Relaxed structures from a DFT study of Cu substituting for Al at the coincidence interface of RuAl(110) with Ti(0001)

They can include metastable forms and reference structures, such as a clean host or a free molecule. Learned potentials proposed many of the starting structures, and made any amorphous part.

A periodic cell (Al59CuRu60Ti72), relaxed in r2SCAN with the first 38 atoms held:
192
Lattice="8.9482 4.2182 0 -2.9827 12.6547 0 -0.1492 -0.9537 22.2344" pbc="T T T"
Ti 2.856 1.254 19.24
Ti 2.778 13.701 19.25
Ti -0.05 1.439 19.283
Ti -1.22 3.969 19.327
Ti 4.975 8.47 19.323
Ti 6.72 10.925 19.283
Ti 3.974 11.203 19.319
Ti 5.659 13.474 19.33
Ti 6.041 5.853 19.366
Ti 3.259 6.085 19.406
Ti 0.498 6.358 19.377
Ti 2.273 8.807 19.404
Ti -0.477 9.043 19.405
Ti 7.348 3.346 19.546
Ti 4.458 3.516 19.536
Ti 1.592 3.727 19.467
Ti 1.17 11.446 19.471
Ti -1.696 11.624 19.53
Ru 5.856 7.551 21.419
Ru 5.816 11.782 21.43
Ru -0.094 3.385 21.458
Ru 2.894 3.369 21.535
Ru -0.136 7.584 21.454
Ru 2.866 7.565 21.456
Ru -0.166 11.747 21.544
Ru 2.815 11.728 21.479
Ru -0.139 -0.886 21.566
Ru 5.859 3.344 21.566
Al 1.38 1.241 21.705
Al 4.337 1.221 21.696
Al -1.605 5.46 21.748
Al 4.301 13.88 21.736
Al 4.407 5.44 21.793
Al 7.379 5.45 21.752
Al 1.424 5.458 21.792
Al -1.681 9.682 21.786
Al 1.304 9.677 21.804
Al 4.324 9.673 21.759
Ru 0.038 2.195 1.523
Ru 3.006 2.185 1.506
Al 1.526 4.299 1.515
Al 4.506 4.292 1.537
Al 7.479 4.293 1.545
Ru 0.026 6.404 1.542
Ru 6.012 6.41 1.548
Al -1.484 8.509 1.496
Al 1.511 8.513 1.503
Al 4.507 8.516 1.494
Al 7.494 8.518 1.492
Ru 5.989 10.62 1.534
Al -1.478 12.731 1.539
Al 1.503 12.726 1.518
Al 4.482 12.724 1.494
Ru 2.99 14.829 1.517
Ru 5.962 14.831 1.542
Ru 3.024 6.405 1.561
Ru 0 10.618 1.564
Ru 3.001 10.619 1.555
Ru 0.02 0.073 3.633
Ru 0.031 4.293 3.62
Ru 3.013 4.293 3.632
Ru 5.988 4.29 3.635
Ru 0.017 8.508 3.615
Ru 3.009 8.513 3.614
Ru 5.996 8.514 3.613
Ru 0.017 12.725 3.63
Ru 3.001 12.727 3.622
Ru 5.982 12.727 3.616
Al 1.524 2.183 3.65
Al 4.492 2.182 3.651
Al -1.466 6.4 3.669
Al 1.517 6.402 3.671
Al 4.508 6.404 3.672
Al 7.492 6.404 3.662
Al -1.483 10.617 3.676
Al 1.507 10.617 3.677
Al 4.498 10.619 3.673
Al 4.486 14.835 3.663
Al 1.528 4.296 5.728
Al 7.475 4.295 5.739
Al -1.473 8.513 5.722
Al 1.514 8.515 5.718
Al 4.505 8.516 5.714
Al 7.497 8.515 5.717
Al -1.488 12.729 5.741
Al 1.504 12.73 5.719
Al 4.495 12.73 5.721
Ru 0.03 2.183 5.757
Ru 3.008 2.187 5.761
Al 4.513 4.296 5.754
Ru 0.032 6.407 5.778
Ru 3.013 6.406 5.772
Ru 5.993 6.404 5.764
Ru 0.014 10.618 5.782
Ru 3.002 10.622 5.779
Ru 5.994 10.623 5.78
Ru 3.003 14.844 5.764
Ru 5.983 14.841 5.776
Al 1.509 2.178 7.844
Ru 0.059 4.303 7.848
Al 7.494 6.415 7.848
Ru 3.01 8.511 7.837
Ru 6.008 8.516 7.826
Ru -0.002 12.724 7.843
Ru 2.983 12.725 7.83
Ru 5.987 12.725 7.848
Ru -0.03 0.066 7.897
Al 4.501 2.196 7.854
Ru 3.028 4.302 7.87
Ru 6.034 4.296 7.915
Al -1.452 6.403 7.891
Al 1.531 6.41 7.896
Al 4.515 6.398 7.876
Ru 0.022 8.515 7.854
Al -1.488 10.623 7.9
Al 1.504 10.615 7.898
Al 4.497 10.62 7.886
Al 4.488 14.825 7.881
Al 4.556 8.502 9.818
Al 7.546 8.501 9.832
Al 1.46 12.74 9.828
Al 4.433 12.715 9.831
Al 1.568 4.296 9.88
Al 4.519 4.307 9.922
Al -1.485 8.499 9.869
Al 1.531 8.506 9.868
Al -1.523 12.722 9.872
Ru 2.99 2.179 10.046
Ru 0.028 2.186 10.057
Cu 7.473 4.288 10.096
Ru 6.043 6.43 10.08
Ru 3.045 6.451 10.145
Ru 2.983 14.823 10.093
Ru 0.043 6.39 10.192
Ru 0.008 10.63 10.207
Ru 2.994 10.612 10.168
Ru 5.995 10.593 10.165
Ru 5.944 14.787 10.156
Ti 1.503 2.188 12.046
Ti 4.407 2.027 12.058
Ti 7.574 6.6 12.101
Ti 4.715 6.738 12.126
Ti 6.366 9.166 12.207
Ti 3.625 9.396 12.226
Ti 5.396 11.856 12.235
Ti 2.626 12.112 12.211
Ti 4.29 14.456 12.162
Ti -0.057 -0.113 12.315
Ti 6.018 4.278 12.349
Ti 0.222 4.734 12.271
Ti 1.917 7.005 12.317
Ti -0.827 7.292 12.333
Ti 0.926 9.741 12.314
Ti -1.845 10.026 12.255
Ti -0.16 12.342 12.252
Ti 3.103 4.495 12.362
Ti 2.887 1.299 14.498
Ti 0.049 1.514 14.521
Ti 3.878 11.075 14.549
Ti 5.556 13.442 14.539
Ti 2.731 13.701 14.498
Ti 7.393 3.368 14.629
Ti 4.543 3.586 14.629
Ti 1.674 3.801 14.608
Ti -1.144 4.035 14.584
Ti 6.177 5.932 14.554
Ti 3.371 6.145 14.608
Ti 0.555 6.352 14.642
Ti 5.006 8.449 14.576
Ti 2.208 8.696 14.626
Ti -0.589 8.962 14.597
Ti 6.668 10.813 14.593
Ti 1.087 11.344 14.61
Ti -1.71 11.59 14.614
Ti 4.33 1.958 16.97
Ti 1.468 2.179 16.981
Ti 7.584 6.61 16.982
Ti 4.8 6.859 17.013
Ti -0.788 7.388 17.018
Ti 6.473 9.249 17.018
Ti 3.68 9.507 16.998
Ti 0.886 9.74 17.043
Ti -1.916 9.955 17.031
Ti 5.331 11.85 16.977
Ti 2.517 12.054 17.01
Ti 4.203 14.397 17
Ti -0.133 -0.189 17.092
Ti 5.975 4.255 17.112
Ti 3.145 4.492 17.114
Ti 0.338 4.757 17.077
Ti 2.01 7.128 17.067
Ti -0.295 12.259 17.059

A periodic cell (Al59CuRu60Ti72), relaxed in r2SCAN with the first 38 atoms held:
192
Lattice="8.9482 4.2182 0 -2.9827 12.6547 0 -0.1492 -0.9537 22.2344" pbc="T T T"
Ti 2.856 1.254 19.24
Ti 2.778 13.701 19.25
Ti -0.05 1.439 19.283
Ti -1.22 3.969 19.327
Ti 4.975 8.47 19.323
Ti 6.72 10.925 19.283
Ti 3.974 11.203 19.319
Ti 5.659 13.474 19.33
Ti 6.041 5.853 19.366
Ti 3.259 6.085 19.406
Ti 0.498 6.358 19.377
Ti 2.273 8.807 19.404
Ti -0.477 9.043 19.405
Ti 7.348 3.346 19.546
Ti 4.458 3.516 19.536
Ti 1.592 3.727 19.467
Ti 1.17 11.446 19.471
Ti -1.696 11.624 19.53
Ru 5.856 7.551 21.419
Ru 5.816 11.782 21.43
Ru -0.094 3.385 21.458
Ru 2.894 3.369 21.535
Ru -0.136 7.584 21.454
Ru 2.866 7.565 21.456
Ru -0.166 11.747 21.544
Ru 2.815 11.728 21.479
Ru -0.139 -0.886 21.566
Ru 5.859 3.344 21.566
Al 1.38 1.241 21.705
Al 4.337 1.221 21.696
Al -1.605 5.46 21.748
Al 4.301 13.88 21.736
Al 4.407 5.44 21.793
Al 7.379 5.45 21.752
Al 1.424 5.458 21.792
Al -1.681 9.682 21.786
Al 1.304 9.677 21.804
Al 4.324 9.673 21.759
Ru 0.038 2.198 1.522
Ru 3.007 2.188 1.505
Al 1.527 4.301 1.514
Al 4.506 4.295 1.54
Al 7.48 4.296 1.547
Ru 0.027 6.408 1.542
Ru 6.012 6.413 1.549
Al -1.482 8.512 1.498
Al 1.514 8.515 1.506
Al 4.508 8.519 1.494
Al 7.495 8.521 1.492
Ru 5.99 10.623 1.534
Al -1.479 12.734 1.539
Al 1.506 12.729 1.516
Al 4.484 12.726 1.493
Ru 2.992 14.832 1.517
Ru 5.963 14.833 1.544
Ru 3.025 6.409 1.561
Ru 0.001 10.62 1.565
Ru 3.002 10.621 1.554
Ru 0.021 0.079 3.635
Al 1.524 2.189 3.647
Al 4.496 2.187 3.647
Ru 0.034 4.301 3.618
Ru 3.01 4.298 3.634
Ru 5.99 4.298 3.638
Ru 0.021 8.51 3.618
Ru 3.013 8.517 3.618
Ru 5.998 8.521 3.612
Ru 0.02 12.729 3.626
Ru 3.005 12.73 3.619
Ru 5.983 12.727 3.616
Al -1.463 6.407 3.669
Al 1.52 6.408 3.672
Al 4.509 6.41 3.672
Al 7.494 6.409 3.66
Al -1.482 10.62 3.677
Al 1.51 10.621 3.677
Al 4.501 10.621 3.672
Al 4.488 14.842 3.663
Al 1.521 4.306 5.745
Al 4.505 4.306 5.745
Al 7.477 4.303 5.746
Al -1.468 8.518 5.726
Al 1.517 8.521 5.72
Al 4.52 8.524 5.728
Al 7.499 8.522 5.713
Al -1.477 12.738 5.729
Al 1.507 12.736 5.716
Al 4.501 12.736 5.72
Ru 0.033 2.198 5.755
Ru 3.009 2.198 5.754
Ru 0.034 6.411 5.78
Ru 3.014 6.417 5.774
Ru 5.996 6.419 5.762
Ru 0.019 10.624 5.78
Ru 3.009 10.627 5.777
Ru 5.999 10.626 5.778
Ru 3.005 14.849 5.763
Ru 5.985 14.845 5.778
Al 1.517 2.203 7.838
Al 4.493 2.195 7.85
Al 7.495 6.401 7.845
Ru 3.02 8.522 7.835
Ru 0.003 12.735 7.84
Ru 2.993 12.736 7.824
Ru 5.989 12.741 7.85
Ru 0.016 0.075 7.873
Ru 0.016 4.307 7.871
Ru 3.022 4.315 7.878
Ru 5.987 4.302 7.89
Al -1.445 6.424 7.909
Al 1.525 6.411 7.896
Al 4.519 6.423 7.869
Ru 0.034 8.528 7.857
Ru 6.062 8.524 7.855
Al -1.477 10.625 7.899
Al 1.512 10.63 7.895
Al 4.508 10.622 7.882
Al 4.49 14.848 7.877
Al 4.577 8.52 9.816
Al 4.438 12.735 9.826
Al 1.461 12.753 9.826
Al 1.554 4.324 9.889
Al 4.511 4.321 9.932
Al 7.471 4.292 9.92
Al -1.474 8.527 9.872
Al 1.551 8.527 9.86
Al -1.51 12.743 9.872
Ru 0.035 2.217 10.046
Ru 2.992 2.196 10.049
Cu 7.555 8.526 10.007
Ru 3.056 6.472 10.132
Ru 6.046 6.451 10.067
Ru 2.971 14.821 10.089
Ru 0.049 6.436 10.202
Ru 0.014 10.649 10.206
Ru 3.003 10.628 10.166
Ru 6.005 10.622 10.154
Ru 5.959 14.805 10.168
Ti 1.491 2.194 12.041
Ti 4.393 2.027 12.079
Ti 7.563 6.56 12.073
Ti 4.712 6.734 12.117
Ti 6.366 9.14 12.185
Ti 3.613 9.385 12.215
Ti 5.379 11.828 12.215
Ti 2.61 12.109 12.214
Ti 4.28 14.463 12.159
Ti -0.043 -0.121 12.333
Ti 0.208 4.726 12.282
Ti 1.906 6.992 12.29
Ti -0.842 7.27 12.323
Ti 0.909 9.726 12.296
Ti -1.85 10.01 12.296
Ti -0.171 12.338 12.26
Ti 5.999 4.28 12.377
Ti 3.084 4.487 12.371
Ti 2.878 1.289 14.504
Ti 0.045 1.506 14.519
Ti 5.541 13.427 14.537
Ti 2.723 13.7 14.501
Ti 7.39 3.359 14.633
Ti 4.528 3.582 14.646
Ti 1.669 3.796 14.614
Ti -1.159 4.023 14.555
Ti 6.168 5.932 14.555
Ti 3.363 6.144 14.603
Ti 0.552 6.344 14.64
Ti 4.995 8.453 14.571
Ti 2.199 8.689 14.62
Ti -0.593 8.944 14.598
Ti 6.659 10.796 14.585
Ti 3.867 11.07 14.551
Ti 1.076 11.331 14.604
Ti -1.715 11.579 14.639
Ti 4.329 1.956 16.976
Ti 1.469 2.175 16.982
Ti 7.585 6.611 16.982
Ti 4.795 6.857 17.011
Ti -0.791 7.383 17.018
Ti 6.47 9.245 17.017
Ti 3.677 9.502 16.997
Ti 0.884 9.736 17.038
Ti -1.918 9.948 17.038
Ti 5.329 11.844 16.97
Ti 2.515 12.051 17.009
Ti 4.204 14.393 17
Ti -0.136 -0.189 17.094
Ti 5.975 4.253 17.114
Ti 3.142 4.493 17.118
Ti 0.333 4.753 17.079
Ti 2.007 7.125 17.062
Ti -0.293 12.256 17.062

A periodic cell (Al59CuRu60Ti72), relaxed in r2SCAN with the first 38 atoms held:
192
Lattice="8.9482 4.2182 0 -2.9827 12.6547 0 -0.1492 -0.9537 22.2344" pbc="T T T"
Ti 2.856 1.254 19.24
Ti 2.778 13.701 19.25
Ti -0.05 1.439 19.283
Ti -1.22 3.969 19.327
Ti 4.975 8.47 19.323
Ti 6.72 10.925 19.283
Ti 3.974 11.203 19.319
Ti 5.659 13.474 19.33
Ti 6.041 5.853 19.366
Ti 3.259 6.085 19.406
Ti 0.498 6.358 19.377
Ti 2.273 8.807 19.404
Ti -0.477 9.043 19.405
Ti 7.348 3.346 19.546
Ti 4.458 3.516 19.536
Ti 1.592 3.727 19.467
Ti 1.17 11.446 19.471
Ti -1.696 11.624 19.53
Ru 5.856 7.551 21.419
Ru 5.816 11.782 21.43
Ru -0.094 3.385 21.458
Ru 2.894 3.369 21.535
Ru -0.136 7.584 21.454
Ru 2.866 7.565 21.456
Ru -0.166 11.747 21.544
Ru 2.815 11.728 21.479
Ru -0.139 -0.886 21.566
Ru 5.859 3.344 21.566
Al 1.38 1.241 21.705
Al 4.337 1.221 21.696
Al -1.605 5.46 21.748
Al 4.301 13.88 21.736
Al 4.407 5.44 21.793
Al 7.379 5.45 21.752
Al 1.424 5.458 21.792
Al -1.681 9.682 21.786
Al 1.304 9.677 21.804
Al 4.324 9.673 21.759
Ru 0.037 2.194 1.523
Ru 3.005 2.184 1.507
Al 1.523 4.298 1.514
Al 4.505 4.292 1.537
Al 7.478 4.292 1.545
Ru 0.025 6.403 1.542
Ru 6.011 6.41 1.549
Al -1.485 8.508 1.498
Al 1.51 8.512 1.503
Al 4.506 8.515 1.495
Al 7.491 8.518 1.494
Ru 5.988 10.619 1.534
Al -1.481 12.73 1.539
Al 1.503 12.726 1.517
Al 4.483 12.723 1.497
Ru 2.989 14.829 1.517
Ru 5.961 14.828 1.542
Ru 3.022 6.405 1.562
Ru 0 10.616 1.565
Ru 3 10.619 1.555
Ru 0.017 0.071 3.633
Al 4.491 2.179 3.65
Ru 0.027 4.297 3.62
Ru 3.009 4.294 3.63
Ru 5.987 4.289 3.634
Ru 0.015 8.506 3.617
Ru 3.007 8.51 3.615
Ru 5.991 8.514 3.617
Ru 0.016 12.722 3.628
Ru 3 12.72 3.623
Ru 5.983 12.722 3.621
Al 1.519 2.184 3.65
Al -1.47 6.4 3.67
Al 1.515 6.401 3.673
Al 4.507 6.403 3.673
Al 7.489 6.403 3.662
Al -1.486 10.614 3.675
Al 1.506 10.615 3.678
Al 4.498 10.615 3.674
Al 4.484 14.832 3.661
Al 1.524 4.297 5.728
Al 4.502 4.295 5.739
Al 7.473 4.292 5.742
Al -1.461 8.51 5.741
Al 1.511 8.512 5.719
Al 4.488 8.514 5.729
Al 7.491 8.515 5.717
Al -1.481 12.725 5.729
Al 1.5 12.724 5.721
Al 4.493 12.724 5.722
Ru 0.024 2.185 5.758
Ru 3.004 2.185 5.758
Ru 0.025 6.41 5.78
Ru 3.009 6.41 5.774
Ru 5.99 6.408 5.766
Ru 0.012 10.611 5.779
Ru 3.001 10.614 5.779
Ru 5.991 10.62 5.782
Ru 3.001 14.836 5.762
Ru 5.981 14.832 5.774
Al 1.512 2.182 7.844
Al 4.489 2.183 7.849
Ru 0.041 4.296 7.844
Ru 6 8.515 7.829
Ru -0.007 12.723 7.843
Ru 2.988 12.725 7.829
Ru 0.009 0.058 7.87
Ru 3.024 4.297 7.866
Ru 5.987 4.295 7.884
Al -1.45 6.408 7.897
Al 1.527 6.397 7.904
Al 4.5 6.412 7.876
Al 7.489 6.397 7.854
Ru 0.061 8.508 7.886
Ru 2.968 8.509 7.864
Al -1.478 10.6 7.894
Al 1.496 10.622 7.904
Al 4.485 10.609 7.889
Ru 5.986 12.719 7.852
Al 4.485 14.832 7.874
Al 4.531 8.502 9.829
Al 7.539 8.495 9.828
Al 1.454 12.75 9.825
Al 4.429 12.718 9.828
Al 1.564 4.282 9.869
Al 4.511 4.304 9.921
Al 7.468 4.281 9.924
Al -1.472 8.493 9.879
Al -1.52 12.722 9.88
Cu 1.527 8.497 10.036
Ru 0.038 2.189 10.06
Ru 2.988 2.18 10.055
Ru 3.041 6.433 10.147
Ru 6.029 6.439 10.085
Ru 2.966 14.816 10.081
Ru 5.949 14.779 10.149
Ru 0.05 6.379 10.197
Ru -0.003 10.639 10.198
Ru 2.967 10.617 10.174
Ru 5.983 10.593 10.167
Ti 4.401 2.037 12.082
Ti 1.513 2.193 12.079
Ti 7.571 6.575 12.094
Ti 4.298 14.492 12.133
Ti 4.706 6.768 12.157
Ti 6.379 9.167 12.21
Ti 3.663 9.446 12.242
Ti 5.416 11.885 12.23
Ti 2.651 12.135 12.193
Ti -0.144 12.347 12.245
Ti 3.087 4.516 12.348
Ti 0.23 4.726 12.258
Ti 1.917 7.035 12.284
Ti -0.83 7.289 12.331
Ti 0.946 9.732 12.254
Ti -1.825 10.039 12.269
Ti -0.043 -0.104 12.353
Ti 5.998 4.3 12.383
Ti 2.895 1.294 14.505
Ti 0.051 1.527 14.531
Ti 5.562 13.466 14.534
Ti 2.744 13.718 14.497
Ti 7.39 3.375 14.639
Ti 4.527 3.597 14.638
Ti 1.683 3.81 14.613
Ti -1.135 4.046 14.579
Ti 6.179 5.952 14.562
Ti 3.37 6.155 14.604
Ti 0.564 6.358 14.633
Ti 5.015 8.466 14.586
Ti 2.214 8.703 14.597
Ti -0.573 8.972 14.58
Ti 6.672 10.827 14.59
Ti 3.887 11.099 14.557
Ti 1.1 11.339 14.58
Ti -1.696 11.6 14.632
Ti 4.335 1.965 16.976
Ti 1.472 2.181 16.984
Ti 7.586 6.619 16.986
Ti 4.798 6.862 17.02
Ti -0.786 7.391 17.016
Ti 6.474 9.253 17.018
Ti 3.678 9.509 17.001
Ti 0.889 9.744 17.034
Ti -1.913 9.953 17.034
Ti 5.331 11.852 16.976
Ti 2.512 12.058 17.006
Ti 4.206 14.395 16.995
Ti -0.131 -0.187 17.095
Ti 5.977 4.257 17.116
Ti 3.145 4.499 17.117
Ti 0.338 4.761 17.074
Ti 2.01 7.135 17.062
Ti -0.289 12.257 17.06

A periodic cell (Al59CuRu60Ti72), relaxed in r2SCAN with the first 38 atoms held:
192
Lattice="8.9482 4.2182 0 -2.9827 12.6547 0 -0.1492 -0.9537 22.2344" pbc="T T T"
Ti 2.856 1.254 19.24
Ti 2.778 13.701 19.25
Ti -0.05 1.439 19.283
Ti -1.22 3.969 19.327
Ti 4.975 8.47 19.323
Ti 6.72 10.925 19.283
Ti 3.974 11.203 19.319
Ti 5.659 13.474 19.33
Ti 6.041 5.853 19.366
Ti 3.259 6.085 19.406
Ti 0.498 6.358 19.377
Ti 2.273 8.807 19.404
Ti -0.477 9.043 19.405
Ti 7.348 3.346 19.546
Ti 4.458 3.516 19.536
Ti 1.592 3.727 19.467
Ti 1.17 11.446 19.471
Ti -1.696 11.624 19.53
Ru 5.856 7.551 21.419
Ru 5.816 11.782 21.43
Ru -0.094 3.385 21.458
Ru 2.894 3.369 21.535
Ru -0.136 7.584 21.454
Ru 2.866 7.565 21.456
Ru -0.166 11.747 21.544
Ru 2.815 11.728 21.479
Ru -0.139 -0.886 21.566
Ru 5.859 3.344 21.566
Al 1.38 1.241 21.705
Al 4.337 1.221 21.696
Al -1.605 5.46 21.748
Al 4.301 13.88 21.736
Al 4.407 5.44 21.793
Al 7.379 5.45 21.752
Al 1.424 5.458 21.792
Al -1.681 9.682 21.786
Al 1.304 9.677 21.804
Al 4.324 9.673 21.759
Ru 0.037 2.196 1.522
Ru 3.007 2.185 1.507
Al 1.525 4.298 1.51
Al 4.505 4.293 1.537
Al 7.48 4.292 1.543
Ru 0.027 6.405 1.54
Al -1.483 8.509 1.495
Al 1.512 8.514 1.504
Al 4.506 8.515 1.496
Al 7.493 8.518 1.49
Ru 5.988 10.62 1.533
Al -1.48 12.733 1.537
Al 1.504 12.726 1.516
Al 4.483 12.725 1.491
Ru 2.989 14.83 1.517
Ru 5.963 14.83 1.542
Ru 3.024 6.405 1.562
Ru 6.011 6.409 1.55
Ru 0 10.62 1.565
Ru 3.001 10.621 1.555
Ru 0.019 0.073 3.631
Al 1.522 2.184 3.65
Ru 0.031 4.296 3.614
Ru 3.008 4.288 3.627
Ru 5.992 4.287 3.633
Ru 0.017 8.51 3.616
Ru 3.008 8.512 3.617
Ru 5.997 8.514 3.612
Ru 0.015 12.73 3.625
Ru 3.004 12.73 3.618
Ru 5.982 12.724 3.611
Al 4.493 2.182 3.653
Al -1.465 6.402 3.666
Al 1.518 6.404 3.67
Al 4.508 6.404 3.674
Al 7.492 6.404 3.66
Al -1.483 10.617 3.673
Al 1.508 10.618 3.677
Al 4.497 10.617 3.67
Al 4.485 14.835 3.662
Al 1.526 4.296 5.724
Al 4.505 4.302 5.73
Al 7.475 4.293 5.739
Al -1.472 8.514 5.722
Al 1.513 8.519 5.719
Al 4.504 8.514 5.713
Al 7.499 8.516 5.713
Al -1.481 12.73 5.725
Al 1.501 12.723 5.708
Al 4.498 12.731 5.713
Ru 0.032 2.187 5.753
Ru 3.022 2.188 5.78
Ru 0.031 6.41 5.774
Ru 3.007 6.409 5.776
Ru 6.002 6.408 5.765
Ru 0.009 10.618 5.781
Ru 3.007 10.622 5.78
Ru 5.995 10.623 5.772
Ru 2.988 14.838 5.786
Ru 5.978 14.838 5.767
Al 1.52 2.188 7.848
Ru 0.053 4.305 7.841
Al 7.493 6.399 7.85
Ru 3.009 8.515 7.839
Ru 6.014 8.517 7.821
Ru 0.004 12.732 7.827
Ru 2.981 12.738 7.808
Ru 5.982 12.726 7.844
Ru 0.013 0.066 7.865
Cu 4.489 2.179 7.882
Ru 3.039 4.294 7.856
Ru 5.976 4.279 7.871
Al -1.453 6.407 7.889
Al 1.532 6.408 7.899
Al 4.511 6.412 7.873
Ru 0.022 8.513 7.856
Al -1.484 10.613 7.893
Al 1.503 10.618 7.895
Al 4.499 10.619 7.887
Al 4.489 14.837 7.878
Al 4.56 8.505 9.817
Al 7.544 8.497 9.826
Al 1.46 12.75 9.816
Al 4.427 12.727 9.818
Al 1.573 4.3 9.87
Al 4.51 4.308 9.916
Al 7.468 4.29 9.907
Al -1.486 8.501 9.867
Al 1.53 8.507 9.87
Al -1.506 12.731 9.866
Ru 0.042 2.196 10.059
Ru 2.997 2.189 10.063
Ru 6.035 6.436 10.082
Ru 2.969 14.827 10.09
Ru 0.043 6.387 10.192
Ru 3.049 6.455 10.151
Ru 0.002 10.628 10.206
Ru 2.994 10.618 10.167
Ru 5.995 10.6 10.161
Ru 5.956 14.794 10.159
Ti 4.4 2.029 12.079
Ti 1.512 2.195 12.071
Ti 7.573 6.574 12.093
Ti 4.29 14.476 12.135
Ti 4.712 6.757 12.163
Ti 6.369 9.163 12.208
Ti 3.625 9.406 12.219
Ti 5.395 11.858 12.228
Ti 2.63 12.127 12.209
Ti -0.038 -0.115 12.337
Ti 0.223 4.732 12.273
Ti 1.919 7.01 12.318
Ti -0.822 7.296 12.329
Ti 0.929 9.756 12.309
Ti -1.832 10.022 12.282
Ti -0.156 12.354 12.257
Ti 6.005 4.293 12.375
Ti 3.095 4.508 12.362
Ti 2.889 1.299 14.506
Ti 0.049 1.52 14.524
Ti 3.877 11.081 14.548
Ti 5.551 13.456 14.533
Ti 2.74 13.714 14.499
Ti 7.393 3.371 14.634
Ti 4.53 3.592 14.641
Ti 1.677 3.811 14.616
Ti -1.145 4.035 14.578
Ti 6.178 5.946 14.56
Ti 3.369 6.147 14.616
Ti 0.552 6.356 14.642
Ti 5.002 8.465 14.581
Ti 2.211 8.702 14.622
Ti -0.586 8.96 14.598
Ti 6.672 10.823 14.588
Ti 1.09 11.354 14.605
Ti -1.698 11.593 14.631
Ti 4.333 1.96 16.974
Ti 1.469 2.181 16.985
Ti 7.587 6.615 16.986
Ti 4.8 6.864 17.019
Ti -0.786 7.389 17.022
Ti 6.474 9.252 17.016
Ti 3.68 9.509 17
Ti 0.886 9.744 17.041
Ti -1.917 9.953 17.037
Ti 5.331 11.851 16.974
Ti 2.517 12.056 17.011
Ti 4.205 14.397 16.998
Ti -0.133 -0.188 17.095
Ti 5.976 4.256 17.114
Ti 3.146 4.495 17.118
Ti 0.338 4.76 17.078
Ti 2.009 7.132 17.067
Ti -0.293 12.258 17.064
